DFT results

Compound	Symmetry	System	Method	Result
MoSi2-type Ti2Pd	I4/mmm	Be substituting for Pd, 1 in 9	r2SCAN+SOC	density of states within about 0.4 eV of the Fermi level 0.716 states/eV per atom
cubic Ir7Zn	Fm-3m	neutral Zn antisite on the Ir site (next to 12 Ir), supercell of 32 atoms	SCAN+rVV10	density of states within about 0.4 eV of the Fermi level 0.743 states/eV per atom
YZnGa2	P4/mmm	-	v2-sregTM	density of states within about 0.4 eV of the Fermi level 0.343 states/eV per atom
cubic ordered Mg0.5Zn0.5Ni2	F-43m	Zn-site Ga, 1 of 4 replaced	hybrid DFT (HSE06)	density of states within about 0.4 eV of the Fermi level 0.616 states/eV per atom
RuB2	Pmmn	Sn substituting for Ru, 1 in 8	DFT (r2SCAN)	density of states within about 0.4 eV of the Fermi level 0.300 states/eV per atom
tetragonal PdNi7	P4/mmm	Ni-site Cu (site 2 of 4), 14.3% Cu doping	DFT (LDA)	density of states within about 0.4 eV of the Fermi level 1.509 states/eV per atom; spin polarisation near the Fermi level -50.42 %; net spin moment of the cell 3.513 μB; largest spin moment on one atom 0.674 μB
trigonal LaYGa2Al2	P-3m1	neutral La-site vacancy, supercell of 24 atoms	hybrid DFT (HSE06)	density of states within about 0.4 eV of the Fermi level 0.457 states/eV per atom
orthorhombic MnGaIn	Amm2	-	DFT (PBEsol)	density of states within about 0.4 eV of the Fermi level 0.600 states/eV per atom; spin polarisation near the Fermi level -5.90 %; shear modulus (Hill average) 55.35 GPa; Young's modulus (Hill average) 137.8 GPa; largest spin moment on one atom 1.935 μB; Poisson's ratio (Hill average) 0.245
ZrCuGeAs	P4/nmm	Si substituting for Ge, 25% Si	DFT (LDA)	density of states within about 0.4 eV of the Fermi level 0.227 states/eV per atom
monoclinic W5Mo7	P2/m	neutral W-site vacancy (site 3 of 4), supercell of 24 atoms	vdW-DF-cx	density of states within about 0.4 eV of the Fermi level 0.584 states/eV per atom
WPd12	Im-3	neutral W-on-Pd antisite, 26-atom cell	r2SCAN+SOC	density of states within about 0.4 eV of the Fermi level 0.847 states/eV per atom
CaYPd6	P-6m2	-	r2SCAN+SOC	density of states within about 0.4 eV of the Fermi level 0.670 states/eV per atom